DFT results

LAK + Boltzmann transport run on one hydrogen atom per cell adsorbed on MnP-type PtSi(010), 134 Å² surface cell (remark: the same calculation in r2SCAN missed its lab check on pure metals) finished: diffuse scattering fraction 1 - p (0 for specular scattering) = 0.556, dρ/d(1/t) per surface in the thick-film limit, averaged over transport directions = 15.93 μΩ cm nm, thickness-normalized surface resistivity contribution, Δρ·t per surface, thick film, [100] current direction = 17.12 μΩ cm nm, thickness-normalized surface resistivity contribution, Δρ·t per surface, thick film, [001] current direction = 14.74 μΩ cm nm, diffuse surface scattering cross section per defect = 31.7 Å², excess ρ·t over the clean surface for a normalized defect density of 1 nm⁻² = 9.08 μΩ cm nm
LAK + Boltzmann transport run on one hydrogen atom per cell adsorbed on CsCl-type RuAl(110), 101 Å² surface cell (remark: the same calculation in r2SCAN missed its lab check on pure metals) finished: diffuse scattering fraction 1 - p (0 for specular scattering) = 0.466, dρ/d(1/t) per surface in the thick-film limit, averaged over transport directions = 5.10 μΩ cm nm, thickness-normalized surface resistivity contribution, Δρ·t per surface, thick film, [001] current direction = 0.81 μΩ cm nm, thickness-normalized surface resistivity contribution, Δρ·t per surface, thick film, [1-10] current direction = 9.40 μΩ cm nm, diffuse surface scattering cross section per defect = 5.8 Å², excess ρ·t over the clean surface for a normalized defect density of 1 nm⁻² = 0.64 μΩ cm nm
r2SCAN + Boltzmann transport run on hcp Ru(11-20) with one adsorbed Ru atom per cell, 80 Å² surface cell (remark: this method missed its lab check) finished: diffuse scattering fraction 1 - p (0 for specular scattering) = 0.804, dρ/d(1/t) per surface in the thick-film limit, averaged over transport directions = 6.19 μΩ cm nm, thickness-normalized surface resistivity contribution, Δρ·t per surface, thick film, [0001] current direction = 3.34 μΩ cm nm, thickness-normalized surface resistivity contribution, Δρ·t per surface, thick film, [1-100] current direction = 9.04 μΩ cm nm, diffuse surface scattering cross section per defect = 14.1 Å², excess ρ·t over the clean surface for a normalized defect density of 1 nm⁻² = 1.08 μΩ cm nm
PBEsol + Boltzmann transport run on bcc W(110) with one surface W vacancy per cell, 114 Å² surface cell (remark: the same calculation in r2SCAN missed its lab check) finished: diffuse scattering fraction 1 - p (0 for specular scattering) = 0.380, dρ/d(1/t) per surface in the thick-film limit, averaged over transport directions = 5.11 μΩ cm nm, thickness-normalized surface resistivity contribution, Δρ·t per surface, thick film, [001] current direction = 5.48 μΩ cm nm, thickness-normalized surface resistivity contribution, Δρ·t per surface, thick film, [1-10] current direction = 4.74 μΩ cm nm, diffuse surface scattering cross section per defect = 36.4 Å², excess ρ·t over the clean surface for a normalized defect density of 1 nm⁻² = 4.89 μΩ cm nm